Calculated properties

As5GaSb4 [Cm, no. 8] by optB88-vdW (remark: doubtful) → electron effective mass 0.32 electron masses
Al2Ga3P5 [Cm, no. 8], uniaxial strain ∥ [100]: -3% by LDA → lattice constant a 12.32 Å, lattice constant b 3.845 Å, lattice constant c 9.363 Å, density 3.556 g/cm³, mean distance to the nearest neighbour 2.314 Å, shortest distance from P to its first shell of neighbours 2.308 Å
Ba2HfO6Zr [Fm-3m, no. 225], constrained to the Ba2ZrTiO6 lattice by PBEsol → lowest optical phonon at the zone centre (negative if imaginary) -78.22 cm⁻¹
CsGe [Cmcm] by PBE → density of states within about 0.2 eV of the Fermi level 0.622 states/eV per atom